First-principles data

PBEsol run on Cs4Na2Li2TeSe3 [Fmm2, #42], 1.5 GPa finished: lowest optical phonon at the zone centre (negative if imaginary) = 47.54 cm⁻¹
HSE06+BSE run on H3OI [R3m, #160] finished: binding energy of the lowest direct exciton = 0.545 eV, energy of the lowest bright exciton = 4.418 eV, refractive index at 589 nm with excitons = 1.881
LDA run on ZrCuGa2 [P4/nmm] finished: energy of formation = -0.41 eV/atom
LDA run on Ir2PtCu2Al3 [Cmm2, #35] finished: volume = 13.2 Å³/atom
HSE06 run on SrPd2Al3 [P6/mmm, #191] finished: density of states within about 0.2 eV of the Fermi level = 0.498 states/eV per atom
r2SCAN+D3(BJ) run on MgZn5O6 [P3m1, #156] finished: calculated band gap = 1.50 eV
PBEsol run on Ga3AlSb4 [Amm2, #38], -1.2% uniaxial strain parallel to [001] (remark: without LO-TO splitting) finished: top optical phonon = 320 cm-1
LDA run on MoV2B6 [P6/mmm, #191] finished: density of states within about 0.2 eV of the Fermi level = 0.424 states/eV per atom
HSE06 run on Ta3WCo2 [Fmm2, #42], +0.75% (001) biaxial strain finished: density of states within about 0.2 eV of the Fermi level = 0.579 states/eV per atom, energy relative to the unstrained cell = 1.542 meV/atom, mean in-plane stress, positive in tension = 2.369 GPa
r2SCAN run on Zn2SnPbSb4 [I-4, #82], 3 GPa finished: change in volume = -5.652 %
PBEsol run on Al4GaNPAs3 [Cm, #8] finished: lowest optical phonon at the zone centre (negative if imaginary) = 71.36 cm⁻¹
HSE06 run on CaLa2Ga3 [P4/mmm, #123], -1.2% uniaxial strain parallel to [001] finished: calculated band gap = 0.00 eV